When MgSiTe4Tl2 in I-42m (uniaxial [100] strain of +1.5%) is calculated with PET-OMat-S (machine-learned potential), the volume is 33.2 Å³/atom.